Calculated properties

Calculations on an ordered monolayer of the sulfonic acid C4H10O3S (R-SO3H → RSO3* + H*, R = butyl, H* on a surface anion) on bare Cu2O(111) surface (4.84 × 10¹⁴ molecules/cm², 3 per cell) with rev-vdW-DF2 (remark: this kind of calculation missed its lab check; such changes were mostly too negative; a non-stoichiometric surface may be more stable; not every molecule is bonded to the surface; protons moved, so the layer isn't quite the equation's product; includes a rearrangement of the surface) yield a Φ_coated − Φ_uncoated (step in E_vac at zero band bending) of -1.43 eV. Calculations on a surface Hf atom (bonded to 4 F and 4 O; 2.2 Å below the adsorbate-free surface's top heavy atom; one of 2 alike) beside intact adsorbed pyridine on HfO2(-111) (monoclinic, fluorinated, F coverage 18.3 nm⁻²) (surface concentration Γ = 0.76 nm⁻²) with HSE06 ΔSCF on r2SCAN+rVV10 geometries (remark: its lab check passed, but had no case like this; the surface is metastable, as it has a lower form; its calibration, in a metal, may not carry over; a bond of the surface opens; less sure for a transition metal in a compound) yield a Hf 4f7/2 BE (vs. E_vac of the adsorbate-free surface, one-point calibration to experiment) of 24.83 eV. Calculations on gaseous COI2 (name: diiodooxocarbon) with ωB97M-V//ωB97X-D3(BJ) yield an I 5p component of the MO hosting the attached electron after geometry relaxation of the anion of 81 %, a C 2s component of the MO hosting the attached electron after geometry relaxation of the anion of 11 %, a C 2p component of the MO hosting the attached electron after geometry relaxation of the anion of 4 % and an excess-electron orbital RMS radius (optimised anion) of 2.1 Å. Calculations on an arsenic-for-oxygen substitution in fluorite ceria with HSE06 (remark: r2SCAN misplaces the host's 4f levels; an unsure finite-size correction; the host's gap may be too narrow; not checked against measurements) yield a (5+/7+) defect level above the top of the valence band of 1.58 eV and a (5+/7+) defect level below the bottom of the conduction band of 2.05 eV. With PBEsol (partly with r2SCAN force constants) + T-matrix and Boltzmann transport, we obtain for Ta on In's site in bixbyite In2O3 (space group Ia-3) (C2-symmetric In site, charge +2, no free-carrier scattering) (remark: the same calculation in r2SCAN missed its lab check on dopants that give free carriers; the defect's scattering is probably a little low) a critical defect concentration for a 10% drop in κL at 300 K of 9.3e+19 cm^-3. Calculations on the reaction AlH3(N(CH3)3)* → AlH2(N(CH3)3)* + H* on Al/Co-terminated CoAl(110) with harmonic transition-state theory on r2SCAN+rVV10//rev-vdW-DF2 (remark: the same calculation in rev-vdW-DF2 missed its lab check on barriers; it probably has a faster way to split; the slab's lower magnetic state isn't used) yield a log10 of the rate constant of the forward reaction in s⁻¹ at 200 °C of 12.9, a log10 of the rate constant of the forward reaction in s⁻¹ at 300 °C of 13.0, a log10 of the rate constant of the forward reaction in s⁻¹ at 400 °C of 13.0, a base-10 logarithm of the per-site reverse rate constant in s⁻¹ at 300 °C and unit coverages of 9.8 and a log10 of the reaction probability per incident gas molecule at 300 °C of 0.0. Calculations on the reaction AlMe3 → C3H8Al* + H* (by C-H scission; AlMe3 = trimethylaluminium) at a full inhibitor layer of acetic acid (bound by AcOH → C2H3O2* + ½ H2; 7.6 per nm²) on clean Ru(0001) surface (in-plane cell area 1.57 nm², pressure of the gas 10 Pa) with transition-state theory on optB88-vdW//r2SCAN+rVV10 (remark: not checked against measurements; from a constrained structure, not a true saddle; the final products' energy is unknown; the inhibitors move aside, over an unknown barrier; with estimated vibrations) yield a common logarithm of the net per-site reaction rate in s⁻¹ at 150 °C, competition from other reactions ignored of -30.8, a common logarithm of the net per-site reaction rate in s⁻¹ at 250 °C, competition from other reactions ignored of -25.2 and a common logarithm of the net per-site reaction rate in s⁻¹ at 350 °C, competition from other reactions ignored of -21.3. With HSE06 on r2SCAN+rVV10 geometries, we obtain for h-BN-like Al0.75Sc0.25N with 12.5% Y substitution on the cation sublattice, layers constrained to be planar (fully relaxed, single Al30Sc12Y6N48 SQS) (remark: this method missed its lab check) a computed E_gap (counting any defect levels) of 2.67 eV. With LAK on r2SCAN geometries, we obtain for an In atom (neighbours O at 2.09, 2.12, 2.12, 2.21 and 2.51 Å; nearest metal Ga at 3.13 Å; 2.74 Å from the defect) at interstitial H (charge +1; as a hydroxyl; nearest metals Zn at 2.5 Å, In at 2.6 Å, In at 2.6 Å, In at 2.7 Å and Ga at 2.9 Å) in InGaZnO4 (amorphous, low density, 5.53 g/cm³) (remark: such values missed their lab check, which had only other elements; a learned potential made the glass; the sign means little, as η is near 1) a C_Q(¹¹⁵In) of -241 MHz and an electric-field-gradient (EFG) asymmetry η of 0.92. Calculations on the gas-phase reaction AlMe2(NCO) → AlMe2 + NCO with PBE0-D3(BJ) yield an Al-N bond length to the leaving ligand in the reactant of 1.783 Å, a cumulative Wiberg-Mayer bond order of the leaving ligand to the remaining fragment of 0.75, a relaxed force constant of the cleaved bond, before cleavage of 342 N/m, a q_Bader(LG), reactant (LG = leaving group) of -0.87 e and an unrelaxed electronic dissociation energy of 534 kJ mol⁻¹. Calculations on the Ir(PF3)2⁻ + PF3 channel of dissociative attachment to Ir(PF3)3 in the gas phase with r2SCAN-D4//ωB97X-D3(BJ) (remark: not checked against measurements) yield a thermochemical threshold Eth(0 K) of -0.66 eV. Calculations on the removal of one surface atom as H2O(g) on HCl-covered hydroxylated α-Al2O3(0001) (bridging OH 15.3 nm⁻², HCl 5.8 nm⁻²) (cell area 1.37 nm²) with HSE06//r2SCAN+rVV10 (remark: not checked against measurements; an upper bound) yield a lowest-energy removal cost among the sites examined, any ligands taken off the surface of 1.09 eV. With rev-vdW-DF2, we obtain for one Hf-for-Si substitution 3.1 Å deep in C54-type TiSi2(111) with Si termination (indexed with a < b < c) (remark: this method missed its lab check on pure metals; the clean surface is partly reconstructed) a substitution energy E_sub (Hf on the Si site, elemental solid reference states) of 0.73 eV and a segregation energy ΔE_seg referenced to a like site 4.4 Å beneath the surface (negative values favour this site) of -0.47 eV. With HSE06, we obtain for a zinc-for-silicon substitution in 4H-silicon carbide (4H polytype, charge -1, spin 1/2, on the hexagonal site of Si, about Cs symmetry, nucleus: Si with 4 C at 1.85 to 1.89 Å, 1.85 Å from the atom with the most spin) (remark: the isotropic part lacks core polarization) a smallest-magnitude principal value of the ²⁹Si hyperfine tensor of 23.0 MHz, a middle principal silicon-29 HFC value by magnitude of 23.4 MHz and a largest-magnitude principal component of A(²⁹Si) of 24.2 MHz. With LAK on r2SCAN geometries, we obtain for an O atom (bonded to 1 In and 3 Zn at 1.93 to 2.16 Å) in In-Ga-Zn oxide (amorphous, 5:1:3 metal atomic ratio) (sample 4, generated by quenching, no defect introduced) (remark: such values missed their lab check; a learned potential made the glass) a ¹⁷O quadrupole coupling constant (C_Q) of -2.26 MHz. With r2SCAN-D4//ωB97X-D3(BJ), we obtain for the gas-phase dissociative ionization e⁻ + AlMe2(OPh) → AlMe(OPh)⁺ (rearranged) + CH3 + 2 e⁻ (remark: not checked against measurements) a thermochemical threshold Eth(0 K) of 9.63 eV. Calculations on an excess Ca atom in non-crystalline SiO2 (total charge +2, sample mean over the set of cells) with r2SCAN (remark: a learned potential made the glass) yield a q_Bader(Ca) at the migration saddle of 1.74 e, a saddle-point net spin moment for migration of 0 Bohr magnetons, a distance from Ca to its nearest atom at the transition state of migration of 2.37 Å and a strain energy of the amorphous host at the migration saddle point of 1.45 eV. Calculations on ZnF* + H* → Zn* + HF* on the W(110) surface with harmonic transition-state theory on rev-vdW-DF2 (remark: this method missed its lab check on barriers; the saddle is only one stage's, and another may be higher; DFT didn't follow the whole path) yield a log10 k_fwd (s⁻¹ per site, unit coverages) at 200 °C of -1.5, a log10 k_fwd (s⁻¹ per site, unit coverages) at 300 °C of 1.2, a log10 k_fwd (s⁻¹ per site, unit coverages) at 400 °C of 3.0 and a base-10 logarithm of the per-site reverse rate constant in s⁻¹ at 300 °C and unit coverages of 12.2. With LDA + Landauer transport, we obtain for cobalt on the Ru sublattice at the Σ3 (112)[1-10] symmetric tilt grain boundary in RuAl with the CsCl structure (solute coverage 2.29 atoms/nm²) (remark: the same calculation in r2SCAN missed its lab check on pure metals' clean boundaries; what a magnetic solute adds depends strongly on the functional; the functionals differ on the solute's moment; may not be converged) a solute contribution to the specific grain boundary resistance of 0.14 fΩ m², a specific resistance of 0.758 fΩ m², a R̄ of 50.9 % and a Landauer conductance per unit area of 0.6717 ×10¹⁵ S/m². With HSE06, we obtain for the fluorine-aluminum pair (F_i–Al_Si) in α-quartz silica (charge +1, spin 1/2, about C1 symmetry, nucleus: O with 2 Si at 1.60 to 1.63 Å, 2.52 Å from the atom with the most spin) (remark: a lower, rearranged state exists; HSE06, which gave the structure, may spread the hole too far) an isotropic ¹⁷O hyperfine constant A_iso of -12.7 MHz, an electron–nuclear dipolar coupling constant T for ¹⁷O (A∥ = A_iso + 2T) of -17.5 MHz, a ¹⁷O quadrupole coupling constant of -4.70 MHz, an EFG asymmetry (Vxx − Vyy)/Vzz of 0.46, an atomic spin population (Voronoi partitioning) of 0.099 electrons and a net s-electron spin within the atom's projector augmented-wave sphere of 0.002 electrons. With r2SCAN, we obtain for Zr at the Σ5 (310)[001] symmetric tilt grain boundary in fcc Cu (one solute atom per 0.81 nm²) (remark: this method missed its lab check) a lowest segregation energy, referenced to a substitutional site in bulk Cu (negative values favour segregation) of -1.71 eV. With vdW-DF2, we obtain for RuO4 adsorbed on Ir(111), with a quarter layer of O in fcc hollows (2×2) (coverage 0.98 per nm², intact) (remark: a bond of the surface opens) a minimum O-Ir distance between adsorbate O and surface Ir of 2.01 Å. Calculations on interstitial Ru in ZrO2 (space group Pca21) with r2SCAN with HSE06 band edges (remark: a lower state may be missing; such peaks were too low in GaN) yield an Eem (radiative h⁺ capture, initial charge 0) of 2.42 eV. Calculations on a Ga atom (with a share of the trapped electrons; neighbours O at 1.94, 1.96, 2.00 and 2.28 Å; nearest metal Ga at 2.54 Å; 1.53 Å from the defect) at an O vacancy (charge 0; the missing O was bonded to 3 Ga; nearest metals Ga at 1.5 Å, Ga at 1.7 Å, Ga at 2.0 Å, Ga at 2.8 Å and Ga at 3.1 Å) in Ga2O3 (amorphous) with r2SCAN (remark: a learned potential made the glass) yield a number of s electrons gained within the atom's sphere on introducing the defect of 0.12.